Calculated properties

WMo2TaO8 (P2/m, #10), shear strain of +1.12% between the [100] and [001] directions by HSE06 => density of states N(E) averaged over approximately E_F ± 0.4 eV 0.251 states/eV per atom
Zr6FeCd5 (Immm, #71), 6 GPa by WC => density of states N(E) averaged over approximately E_F ± 0.4 eV 0.768 states/eV per atom